We ran DFT (PBEsol) on a (111) film of Rh (about 11 Å thick, with Co for the outermost Rh) and found that its work function is 4.9 eV.

We ran DFT (PBEsol) on a Nb1 W1(010) slab in #67 (4.5 Å thick layer) and found that its surface energy is 3.0 J/m2.

We ran rev-vdW-DF2 on V_{N}[0] (next to 6 Ti) in Mo1 N4 Nb1 Ti2 in #156 (periodic cell with 32 atoms) and found that its density of states within about 0.4 eV of the Fermi level is 0.546 states/eV per atom.

We ran DFT (PBEsol) on an ε-Cu3Sn(100) slab in #59 (8.5 Å thick layer) and found that its density of states within about 0.2 eV of the Fermi level is 0.311 states/eV per atom.

We ran PBE+U on a slab model of the (100) surface of O2 V1 (about 9 Å thick, with selenium in place of the outermost oxygen) and found that its magnetic moment is 0.4 μB/atom.

When ordered ZrSn0.5Ge0.5O4 in #71 is calculated with DFT (PBE), the hole mass (harmonic mean over directions) is 1.663 m_e.

We ran DFT (PBE) on a neutral Ti vacancy (site 1 of 3) in HfTiN2 in C2 (36-atom cell) and found that its density of states within about 0.4 eV of the Fermi level is 0.352 states/eV per atom.

When an epsilon-FeSi-type NiSi(001) slab (6.7 Å thick layer) is calculated with DFT (PBEsol), the work function is 4.7 eV. In experiments on NiSi (Pnma), the work function is 4.82 eV.